DFT results

At the harmonic transition-state theory on rev-vdW-DF2 level, H2* + I* → HI* + H* on the Mo/Si-terminated (110) surface of tetragonal MoSi2 (remark: this method missed its lab check on barriers) shows a log10 of the forward rate coefficient in s⁻¹ per surface site at 200 °C, for unit coverages of the reactants of -1.0, a log10 of the forward rate coefficient in s⁻¹ per surface site at 300 °C, for unit coverages of the reactants of 1.3, a log10 of the forward rate coefficient in s⁻¹ per surface site at 400 °C, for unit coverages of the reactants of 3.0 and a log10 of the reverse reaction rate per site in s⁻¹ at unit coverages and 300 °C of 11.9.

At the HSE06 hybrid DFT level, the v_Ga–Zn_Ga center in gallium(III) nitride (spin-polarized, total moment 0 μB at charge state 0 and 1 μB at charge state -1, not the lowest-energy structure but a metastable one at charge state -1) (remark: the same atoms are lower as another defect) shows a configuration coordinate displacement ΔQ for the 0/-1 transition of 2.17 amu^½ Å and a maximum ionic displacement between the 0 and -1 charge states of 0.12 Å.

According to r2SCAN ΔSCF on r2SCAN+rVV10 geometries, a surface Ru atom (bonded to H and 9 Ru; 1.2 Å below the adsorbate-free surface's top heavy atom) beside intact adsorbed Pt(MeCp)Me3 on (2×2)-O/Ru(0001) (0.25 ML, hcp hollow) (adsorbed at an areal density of 0.99/nm²) (remark: its lab check passed, but had no case like this; partly dissociated, with a bond stretched by over 18%) has a Ru 3d5/2 binding energy (referenced to the Fermi level, calibrated to one measured line) of 279.60 eV, a Ru 3d5/2 BE shift from the substrate signal of -0.39 eV, an initial-state term of ΔEB(Ru 3d5/2) relative to the substrate line of -0.36 eV and a ΔBE_final(Ru 3d5/2) vs. substrate peak of -0.03 eV.

According to r2SCAN+rVV10, the etch step (*N)2(*NH)SiH + HF(g) + H2O(g) → (*N)2SiHF···*NH2 + H2O(g) (HF adding across the Si-N back bond (to *NH), with H2O as the proton's relay) on β-Si3N4(0001) surface with 6.0 Si-H and 6.0 NH groups per nm² (1.50 nm² surface cell) has a Si-F distance at the transition state (a bond that the reaction forms) of 2.01 Å, a O-H distance at the transition state (a bond that the reaction forms) of 1.05 Å, a N-H distance at the transition state (a bond that the reaction forms) of 1.41 Å, a scissile F–H bond length in the transition structure of 1.41 Å, a scissile O–H bond length in the transition structure of 1.17 Å and a lower bound on the imaginary frequency of the transition state of 801 cm-1.